Calculated properties

- Hf2Os3Ge in R-3m, rhombohedral: r2SCAN lattice mismatch strain on 4H-SiC(0001) (best symmetry-preserving match) 0.5 %, area of the smallest cell lattice-matched to 4H-SiC(0001) to within 2% 25 Å², ε_misfit on 4H-SiC(0001) (best simple match with symmetry retained) 0.5 %, lattice mismatch strain on 4H-SiC(0001) (best simple match) 0.5 %
- CsK2YNb2O8 in P-3, trigonal: r2SCAN lattice mismatch strain on 4H-SiC(0001) (best symmetry-preserving match) 0.1 %, area of the smallest cell lattice-matched to 4H-SiC(0001) to within 2% 33 Å², ε_misfit on 4H-SiC(0001) (best simple match with symmetry retained) 0.1 %, lattice mismatch strain on 4H-SiC(0001) (best simple match) 0.1 %